Simulation summary

HSE06 hybrid DFT predicts that tetragonal ordered CdS0.5Se0.5 [P-4m2] (on the lattice of Hg2SSe) has a computed bandgap of 1.7 eV.
AM05 gives GeSi3O8 [Immm] (+4.5% shear strain between [010] and [001]) a computed bandgap of 3.5 eV.
rSCAN gives Al4Se3S [P3m1] a computed bandgap of 1.4 eV.
HSE06@PBE gives hexagonal zinc monoselenide [P63mc] (on the lattice of ZnS) a computed bandgap of 3.2 eV. Measurements on unstrained ZnSe (wurtzite, P63mc) find a band gap of 2.83 eV.
PBE+D3(BJ) gives spinel cadmium indium oxide (+0.75% biaxial strain in the (001) plane) a computed bandgap of 1.1 eV.
DFT (PBEsol) predicts that Al4PAs3 [Amm2] (+2.25% biaxial strain in the (001) plane) has a computed bandgap of 1.1 eV.
DFT (PBE) predicts that orthorhombic PdNiB2 [Pmn21] (on the lattice of FeNiB2) has a computed bandgap of 0.0 eV.
PBE+D3(BJ) gives InN [F-43m] (-1% biaxial strain in the (001) plane) a computed bandgap of 0.0 eV. Experimentally, unstrained InN (zincblende, F-43m) has a band gap of 0.61 eV (direct).
HSE06@PBE predicts that trigonal CdZn5S4Se2 [P3m1] (+1.6% uniaxial strain along [1-100]) has a computed bandgap of 2.2 eV.
HSE06@PBE gives Ga6AsN5 [P31m] (+2.4% biaxial strain in the (0001) plane, other dimensions held) a computed bandgap of 1.8 eV.
HSE06 hybrid DFT gives trigonal ordered Si0.5Ge0.5 [P3m1] (at 1 GPa) a computed bandgap of 0.9 eV. In experiments on Si0.5Ge0.5 (alloy, amorphous), the optical gap is 1.45 eV (film, hydrogenated a-Si,Ge:H, about 50 at.% Ge, glow discharge, Tauc plot).
DFT (PBEsol) gives beta-dimolybdenum nitride (+3% biaxial strain in the (001) plane) a computed bandgap of 0.0 eV. Experimentally, unstrained Mo2N (phase not stated) has a band gap of 0 eV (a metal, no gap).